Computed values

We ran r2SCAN on Cl substituting for O in amorphous HfO2 sandwiched between Ru(0001) electrodes (N = 10.5×10¹³ cm⁻², 1.9 Å from the electrode's outermost plane at interface 1, site with 3 Hf and 1 Ru bonds) (remark: one site in one model; includes another atom's leaving its site) and found that its electron transfer to the electrode from the defect (QTAIM/Bader), number of electrons is 0.42, its Cl–Ru bond length, the shortest bond of the Cl atom is 2.53 Å and its qB(Cl), the net Bader charge is -0.63 e.
We ran rev-vdW-DF2 on the reaction Al(iPr-amd)* → Al* + iPr-amd* on Al/Ni-terminated NiAl(110) (iPr-amd: N,N'-diisopropylacetamidinate) and found that its stretched Al-N bond length in the TS geometry (bond breaking) is 3.40 Å, its ν‡ (magnitude of the imaginary frequency, fixed slab) is 48 cm^-1, its net Bader charge of the adsorbate at the transition state is -0.13 e and its zero-point energy correction to the forward activation energy is -0.04 eV.
We ran ωB97M-V//ωB97X-D3(BJ) on gaseous Ta(NH2)3 (name: triamidotantalum) and found that its Ta(5d) character of the hole left by vertical ionisation is 62 %, its Ta(6s) character of the hole left by vertical ionisation is 35 % and its root-mean-square radius of the orbital emptied on vertical ionisation is 1.7 Å.
When the Ca_Al–C_O center in sapphire (Al2O3) (charge +1, C1 symmetry, local vibrational mode: the 2nd highest of 2) is calculated with r2SCAN, the fraction of the mode's kinetic energy localized on the defect's C atom is 0.48, the normalized kinetic energy distribution (KED) weight in the mode for a neighboring O atom 1.50 Å away from the defect's C is 0.22, the normalized kinetic energy distribution (KED) weight in the mode for a neighboring O atom 1.56 Å away from the defect's C is 0.05, the normalized kinetic energy distribution (KED) weight in the mode for a neighboring Al atom 1.92 Å away from the defect's C is 0.05, the normalized kinetic energy distribution (KED) weight in the mode for a neighboring Al atom 1.93 Å away from the defect's C is 0.03 and the tilt of the defect C atom's oscillation direction away from the c-axis is 50 °.
When an O atom (bonded to 1 Ga and 3 Zn; 3.05 Å from the defect) at an O vacancy (charge 0; the missing O was bonded to 1 Ga and 2 Zn; nearest metals Ga at 1.4 Å, Zn at 1.8 Å, Zn at 1.9 Å, Ga at 2.9 Å and Ga at 3.0 Å) in amorphous InGaZnO4 quenched at 3 K/ps is calculated with r2SCAN (remark: not checked against measurements; a learned potential made the glass; with the core hole its sign may differ), the O 1s binding energy shift in the initial-state approximation, relative to the O mean in the pristine film is 0.17 eV and the initial-state oxygen 1s core-electron binding energy minus that of the same atom without the defect is -0.08 eV.
We ran HSE06 on the point defect Ti_i in zinc blende GaP (remark: a lower state may be missing; this method missed its lab check on levels) and found that its emission bandwidth at 300 K for electron capture by a center of charge +2 is 0.20 eV.
When the reaction CCHC* → CHC* + C* on Ru(0001) precovered with 3.9 CN per nm² (slab area 1.02 × 10⁻¹⁴ cm² per cell) is calculated with r²SCAN+rVV10//rev-vdW-DF2 (remark: the same calculation in rev-vdW-DF2 missed its lab check on clean surfaces' barriers; the layer rearranges into a higher form than its reference, and a lower one may exist), the activation energy from the adsorbed reactant is 1.10 eV.
When a free pair of neutral palladium and bismuth atoms (lowest-energy electronic state found) is calculated with scalar-relativistic r²SCAN, the highest occupied molecular orbital (HOMO) energy at r = 0.4 Å is -3.18 eV, the highest occupied molecular orbital (HOMO) energy at r = 0.45 Å is -5.06 eV, the highest occupied molecular orbital (HOMO) energy at r = 0.5 Å is -5.64 eV, the highest occupied molecular orbital (HOMO) energy at r = 0.6 Å is -2.56 eV, the highest occupied molecular orbital (HOMO) energy at r = 0.7 Å is -3.10 eV and the highest occupied molecular orbital (HOMO) energy at r = 0.8 Å is -4.19 eV.
When the reaction O-H* + Hf(OtBu)4 → O-Hf(OtBu)3* + tBuOH (Hf(OtBu)4 = tetrakis(tert-butoxo)hafnium) at a full inhibitor layer of acetic acid (bound by AcOH + OH* → C2H3O2* + H2O; 6.7 per nm²), less one molecule per cell, on amorphous HfO2 with 6.7 OH per nm² (1.19 nm² cell) is calculated with r²SCAN+rVV10 (remark: not checked against measurements; a higher saddle may lie on the way; a surface atom is drawn up, over an unknown barrier; an unconfirmed saddle; crowded by its periodic images; one patch of a glass that a learned potential made), the reaction barrier from the adsorbed state is 1.24 eV.
When the reaction of adsorbed Ti(CH3CH(CH2)CH3)F3 with adsorbed H to give adsorbed TiF3 and CH3CH(CH3)CH3 on Al-terminated Al3Ti(110) is calculated with rev-vdW-DF2, the stretched Ti-C bond length in the TS geometry (bond breaking) is 2.25 Å, the forming C-H bond distance at the TS is 1.57 Å, the ν‡ (magnitude of the imaginary frequency, fixed slab) is 704 cm^-1, the net Bader charge of the adsorbate at the transition state is -1.80 e and the zero-point energy correction to the forward activation energy is -0.02 eV.
When the gas-phase reaction In(OAc)3 → In(OAc)2 + OAc is calculated with a collision-limit estimate on r²SCAN-D4//PBE0-D3(BJ) (remark: not checked against measurements), the log10 of the upper limit to the high-pressure-limit rate constant (s⁻¹) at 200 °C is -20.7, the log10 of the upper limit to the high-pressure-limit rate constant (s⁻¹) at 300 °C is -13.6 and the log10 of the upper limit to the high-pressure-limit rate constant (s⁻¹) at 400 °C is -8.6.
When *NHNH → *NHN + *H over Cu(111) is calculated with harmonic transition-state theory on rev-vdW-DF2 (remark: this method missed its lab check on barriers), the log10 of the forward rate constant in s⁻¹ at 200 °C is 2.4, the log10 of the forward rate constant in s⁻¹ at 300 °C is 4.3, the log10 of the forward rate constant in s⁻¹ at 400 °C is 5.6, the log10 of the backward rate constant in site⁻¹ s⁻¹ at 300 °C and unit coverages is 5.8 and the log10 of the fraction of gas-phase collisions with the surface that lead to reaction at 300 °C is -4.5.
We ran transition-state theory on HSE06-D3(BJ)//r²SCAN+rVV10 on the reaction [C2H5O]* + MoO2Cl2 → Cl* + [C2H5O]MoO2Cl at a full inhibitor layer of ethanol (bound by EtOH + OH* → C2H5O* + H2O; 3.4 per nm²), less one molecule per cell, on a-WO3 surface (4.1 OH nm⁻²) representing the native oxide of tungsten (1.46 nm² supercell, gas pressure 10 Pa) (remark: not checked against measurements; from a constrained structure, not a true saddle; one patch of a glass that a learned potential made; the true top may be higher; with estimated vibrations) and found that its log10 of the net rate per site in s⁻¹ at 250 °C, ignoring competing reactions is -3.5, its log10 of the net rate per site in s⁻¹ at 400 °C, ignoring competing reactions is -2.9 and its log10 of the net rate per site in s⁻¹ at 550 °C, ignoring competing reactions is -2.5.
When the band of the antisymmetric C-H stretch of CH3 bonded to Si (6 modes per cell) at the reacting site after the step O-H* + SiMe3(OEt) → O-SiMe3* + EtOH on a-SiO2 terminated by OH at an areal density of 4.1 nm⁻² (computational cell 1.5 nm² in area) is calculated with PBEsol (remark: not checked against measurements; one small patch, and a learned potential made the glass; the product may have lower forms; rough, from few k-points), the in-plane infrared intensity Ix + Iy per cell is 17 km/mol.
We ran HSE06 (partly with r²SCAN force constants) + T-matrix and Boltzmann transport on the point defect Ta_C in 3C-SiC (1E20 defects/cm3 of charge +3, Ta shifted off its lattice site (interstitial-like, adjacent vacancy), phonon scattering by carriers not included) (remark: the same calculation in r2SCAN missed its lab check on dopants that give free carriers; the defect's scattering is probably a little low) and found that its mean defect-induced phonon scattering rate at 2 THz is 5.0 ns⁻¹, its mean defect-induced phonon scattering rate at 3 THz is 110 ns⁻¹, its mean defect-induced phonon scattering rate at 4 THz is 600 ns⁻¹, its mean defect-induced phonon scattering rate at 6 THz is 330 ns⁻¹, its mean defect-induced phonon scattering rate at 8 THz is 240 ns⁻¹ and its mean defect-induced phonon scattering rate at 12 THz is 230 ns⁻¹.
When the initial uptake of tetrakis(ethylmethylamido)hafnium with no inhibitor on bare Cu(111) versus bare amorphous Al2O3 (precursor at 10 Pa) is calculated with transition-state theory on r²SCAN+rVV10 (no better than guessing on published processes) (remark: this method missed its lab check on sticking probabilities; first steps on ideal surfaces, not a film's selectivity; one patch of a glass that a learned potential made; this approach missed its lab check on selectivity; uptake on Cu(111) may be too high; uptake on bare Al2O3 may be too high), the log10 of the uptake rate on Cu(111) over that on bare Al2O3 (150 °C) is 0.0, the log10 of the uptake rate on Cu(111) over that on bare Al2O3 (250 °C) is 0.0 and the log10 of the uptake rate on Cu(111) over that on bare Al2O3 (350 °C) is 0.0.